Br⁻ production by DEA to gas-phase ReO3Br with ReO3 as the neutral fragment by CCSD(T)//ωB97X-D3(BJ) (remark: not checked against measurements; some of this molecule's thresholds have a large triples correction) => thermochemical reaction threshold ΔE(0 K) 0.30 eV
gas-phase dissociative ionization e⁻ + TiCp2Cl2 → TiCp2Cl⁺ + Cl + 2 e⁻ by ωB97M-V//ωB97X-D3(BJ) (remark: not checked against measurements) => thermochemical reaction threshold ΔE(0 K) 9.86 eV
gas-phase dissociative ionization e⁻ + IrCp(CO)(PH3) → IrCp(CO)⁺ + PH3 + 2 e⁻ by B2GP-PLYP-D3(BJ)//ωB97X-D3(BJ) (remark: not checked against measurements) => thermochemical reaction threshold ΔE(0 K) 9.73 eV
gas-phase dissociative electron attachment e⁻ + Sn(vinyl)3 → Sn(vinyl)2⁻ + C2H3 by r2SCAN-D4//ωB97X-D3(BJ) (remark: not checked against measurements) => thermochemical reaction threshold ΔE(0 K) 0.55 eV